With r2SCAN+U, we obtain for CuV2O6 (space group Pm) (element: Cu) a field gradient Vzz at Cu of 21.70 10²¹ V/m², an asymmetry η of the gradient at Cu of 0.02, a quadrupole coupling of ⁶³Cu of 115.43 MHz and a quadrupole resonance frequency of ⁶³Cu of 57.72 MHz.

Calculations on Li5NdCu2 (space group Cmcm) (element: Cu) with r²SCAN yield a field gradient Vzz at Cu of 5.49 10²¹ V/m², an asymmetry η of the gradient at Cu of 0.52, a quadrupole coupling of ⁶³Cu of 29.18 MHz and a quadrupole resonance frequency of ⁶³Cu of 15.22 MHz.